compound & space group & theory & atomic volume [A^3/atom] \\
\hline
Ga1 Mg2 N4 Sb1 & Pmn21 & PET-MAD-S 1.6 (machine-learned potential) & 13 \\